| compound | symmetry | case | experiment | functional | calculated VBM–CBM gap [eV] |
|---|---|---|---|---|---|
| tetragonal SnGa2MgN4 | I-42m, #121 | - | - | HSE06 | 2.41 |
| rhombohedral GaIn3P3Sb | R3m, #160 | using the In3GaAs3Sb cell parameters | - | r²SCAN-L | 0.00 |
| La4InAgS8 | F-43m | - | - | HSE06 | 1.63 |
| NaLa2TaSO5 | Pc | - | - | BEEF-vdW | 3.46 |
| tetragonal NiTiSi | P4/nmm, #129 | - | - | HISS+SOC | 0.00 |
| TiSiC2 | R3m | at 3 GPa | - | r²SCANh | 2.11 |
| NaLaSe2 | R-3m | - | - | r²SCAN+D3(BJ)-ATM | 2.53 |
| tetragonal Mg2Be2STe3 | P-4m2, #115 | - | - | HSE06 | 2.65 |
| orthorhombic gallium selenide (GaSe) | Pnnm, #58 | - | GaSe (phase not stated): band gap = 2.13 eV (0 K) | DD-RSH-CAM | 2.16 |
| cubic InLi2Ca | Fm-3m, #225 | using the CaAu2In cell parameters | - | HSE06 | 0.00 |
| monoclinic Sn2Te2Se | C2/m, #12 | - | - | rVV10 | 0.00 |
| monoclinic C3IN | P2_1/m, #11 | at 1.5 GPa | - | r²SCAN0 | 4.80 |
| tetragonal YbK2Cl4 | I4/mmm, #139 | - | - | r2SCAN | 0.53 |
| monoclinic InKRb2Br4 | P2/m, #10 | uniaxial strain ∥ [001]: +1% | - | TASK | 4.96 |
| Li2HfBr2I4 | C2/m | - | - | HSE06 | 3.22 |
| monoclinic InAg4Y3Se8 | C2/m, #12 | - | - | HSE06 | 1.36 |